We ran r2SCAN on ZrO₂ covered by Mo₃Zr (remark: a learned potential made the glass; this method failed a lab check: effective work function on HfO₂) and found that its metal gate effective work function is 3.79 eV.
When Cd3Ti on amorphous SiO2 is calculated with r2SCAN (remark: a learned potential made the glass), the metal gate effective work function is 3.71 eV, the vacuum work function of the separated metal slab is 3.87 eV and the unrelaxed W_sep is 0.164 J/m2.
We ran r2SCAN on TlW on amorphous ZrO2 (remark: a learned potential made the glass; this method failed a lab check: effective work function on HfO₂) and found that its metal gate effective work function is 4.08 eV.
When Ir3Tc on amorphous ZrO2 is calculated with r2SCAN (remark: a learned potential made the glass; this method failed a lab check: effective work function on HfO₂), the metal gate effective work function is 4.67 eV.
When BiPt on amorphous HfO2 is calculated with r2SCAN (remark: a learned potential made the glass; this method failed a lab check: effective work function on HfO₂), the metal gate effective work function is 4.33 eV.
We ran r2SCAN on Ta3Ni on amorphous SiO2 (remark: a learned potential made the glass) and found that its metal gate effective work function is 4.12 eV, its vacuum work function of the separated metal slab is 4.08 eV and its unrelaxed W_sep is 2.04 J/m2.
We ran r2SCAN on HfO₂ covered by AlCo (remark: a learned potential made the glass; this method failed a lab check: effective work function on HfO₂) and found that its metal gate effective work function is 3.75 eV.
We ran r2SCAN on Al₂O₃ covered by NiZn (remark: a learned potential made the glass; this method failed a lab check: effective work function on HfO₂) and found that its metal gate effective work function is 3.80 eV.
When SiO₂ covered by Mo is calculated with r2SCAN (remark: a learned potential made the glass), the metal gate effective work function is 3.99 eV, the vacuum work function of the separated metal slab is 4.00 eV and the unrelaxed W_sep is 1.75 J/m2.
When ZrO₂ covered by PbSi₃ is calculated with r2SCAN (remark: a learned potential made the glass; this method failed a lab check: effective work function on HfO₂), the metal gate effective work function is 4.01 eV.
When HfO₂ covered by Be₃Si is calculated with r2SCAN (remark: a learned potential made the glass; this method failed a lab check: effective work function on HfO₂), the metal gate effective work function is 3.34 eV.
When ZrO₂ covered by Ru is calculated with r2SCAN (remark: a learned potential made the glass; this method failed a lab check: effective work function on HfO₂), the metal gate effective work function is 4.41 eV.